rock-salt MgO(100) contacted by NaCl-type HoAs(100), fit 2 was studied in r2SCAN+rVV10 with HSE06 band edges (remark: this method failed a lab check: a barrier's change between two metals on one substrate; 4f levels left out), where its ΦBn equals 3.54 eV and its ΦBp equals 3.15 eV. orthorhombic Si2CN4(100) contacted by tetragonal Ta2Ni(110) was studied in r2SCAN+rVV10 with HSE06 band edges (remark: this method failed a lab check: a barrier's change between two metals on one substrate), where its ΦBn equals 3.18 eV and its ΦBp equals 2.59 eV. Within r2SCAN+rVV10 with HSE06 band edges, orthorhombic Ge2ON2(110) contacted by fcc Pt(110) (remark: this method failed a lab check: a barrier's change between two metals on one substrate) is found to have a ΦBn of 2.22 eV and a ΦBp of 2.24 eV. Within r2SCAN+rVV10 with HSE06 band edges, monoclinic Lu2WO6(100) contacted by fcc Au(111) (remark: this method failed a lab check: a barrier's change between two metals on one substrate) is found to have a ΦBn of 1.74 eV and a ΦBp of 3.01 eV. Yb3Si5/GaAs(110) was studied in r2SCAN with HSE06 band edges (remark: this method failed a lab check: a barrier's change between two contacts on one III–V crystal; this method failed a lab check: a barrier's change between two nitrides or other such compounds on Si or Ge), where its ΦBn equals 0.492 eV and its ΦBp equals 0.734 eV. Within r2SCAN with HSE06 band edges, Au/AlGaSb2(001) (remark: this method failed a lab check: a barrier's change between two contacts on one III–V crystal; this method failed a lab check: a barrier's change between two nitrides or other such compounds on Si or Ge) is found to have a ΦBn of 0.540 eV and a ΦBp of 0.308 eV. sodalite-type Ca4Al6O13(100) contacted by α-W(100) was studied in r2SCAN+rVV10 with HSE06 band edges (remark: this method failed a lab check: a barrier's change between two metals on one substrate), where its ΦBn equals 0.888 eV and its ΦBp equals 4.71 eV. Within r2SCAN+rVV10 with HSE06 band edges, tetragonal CuGaSe2(101) contacted by bcc Mo(110) (remark: this method failed a lab check: a barrier's change between two metals on one substrate) is found to have a ΦBn of 0.827 eV and a ΦBp of 0.537 eV. Within r2SCAN+rVV10 with HSE06 band edges, tetragonal Si3Ge(110) [diamond structure (100)] contacted by hexagonal Zr(0001) (remark: this method failed a lab check: a barrier's change between two metals on one substrate) is found to have a ΦBn of 0.385 eV and a ΦBp of 0.440 eV. Within r2SCAN+rVV10 with HSE06 band edges, GaSe(0001) (P63/mmc) contacted by hexagonal Mg(0001) (remark: this method failed a lab check: a barrier's change between two metals on one substrate) is found to have a ΦBn of 0.322 eV and a ΦBp of 1.47 eV. Within r2SCAN+rVV10 with HSE06 band edges, P4/mmm PdHg(101) on Pnnm RuSb2(110), fit 2 (remark: this method failed a lab check: a barrier's change between two metals on one substrate) is found to have a ΦBn of -0.0449 eV and a ΦBp of 0.566 eV. Within r2SCAN+rVV10 with HSE06 band edges, tetragonal BaSe3(100) contacted by tetragonal Mo3B2(100) (remark: this method failed a lab check: a barrier's change between two metals on one substrate) is found to have a ΦBn of 1.61 eV and a ΦBp of 0.244 eV. Within r2SCAN with HSE06 band edges, Yb/CdS(0001) (remark: this method failed a lab check: a barrier's change between two contacts on one III–V crystal; this method failed a lab check: a barrier's change between two nitrides or other such compounds on Si or Ge) is found to have a ΦBn of 0.0585 eV and a ΦBp of 2.10 eV. tetragonal ZrO2(001) contacted by cubic MgAg(100) was studied in r2SCAN+rVV10 with HSE06 band edges (remark: this method failed a lab check: a barrier's change between two metals on one substrate), where its ΦBn equals 0.627 eV and its ΦBp equals 5.07 eV. Within r2SCAN+rVV10 with HSE06 band edges, Pm-3m ZrIr3(100) on I4/mmm Sr3Ti2O7(001) (remark: this method failed a lab check: a barrier's change between two metals on one substrate) is found to have a ΦBn of 0.155 eV and a ΦBp of 3.30 eV. Within r2SCAN+rVV10 with HSE06 band edges, the interface between Ir(111) and polar orthorhombic hafnia-structured ZrO2(110) is found to have a ΦBn of 2.63 eV.